First-principles data

formula & symmetry & theory & ε$_{1}$ at 633 nm & imaginary permittivity ε″ at 633 nm \\
\hline
Cr$_{4}$InGeC$_{2}$ & P$\bar{6}$m2, hexagonal & r2SCAN & 8.0 & 22 \\